{"compound": "Al1 Ca1 H1 Sn1", "space_group": "P3m1", "system": "(0001) facet, alternative termination", "method": "r²SCAN+rVV10", "specific surface energy [J m⁻²]": 0.90}
{"compound": "MgAgAs-type YAuPb", "system": "(100) facet", "method": "r²SCAN+rVV10", "specific surface energy [J m⁻²]": 1.28}
{"compound": "Co1 S8 Sn2 Ta1", "space_group": "P1", "method": "r²SCAN+rVV10", "density ρ [g cm⁻³]": 4.81, "energy above the lowest-energy combination of other phases [meV/atom]": 64, "cohesive energy [eV/atom]": 4.37}
{"compound": "B1 Nb2 Si3 Zr3", "space_group": "P6₃/mcm", "method": "DFT-r2SCAN", "calculated band gap E_g [eV]": 0.00}
{"compound": "Cu1 La1 Ni1", "space_group": "P-6m2", "method": "DFT-r2SCAN", "magnetic moment [μ_B/atom]": 0.00}
{"compound": "HfO2: monoclinic HfO2 with 1 C, 1 F and 3 H added, and 1 O removed, structure 1c6602", "method": "DFT-r2SCAN", "energy relative to the initial configuration [eV]": -4.90}
{"compound": "antiperovskite Lu₃InN", "method": "r²SCAN+rVV10", "density ρ [g cm⁻³]": 10.88, "energy above the lowest-energy combination of other phases [meV/atom]": -70, "cohesive energy [eV/atom]": 5.43, "Fermi-level density of states [per eV per atom]": 0.37}
{"compound": "Heusler Cu₂ZrAl", "system": "(111) facet", "method": "DFT-r2SCAN", "specific surface energy [J m⁻²]": 1.90}